First-principles data

According to DFT-PBEsol, MnFe2CoPt4 in P4/mmm has a magnetocrystalline anisotropy field from the PBEsol functional of -5.40 T, a magnetic hardness parameter κ (PBEsol) of 0.00, a theoretical (BH)_max (PBEsol) of 0 kJ/m³ and a μ_0M (PBEsol) of 0.55 T.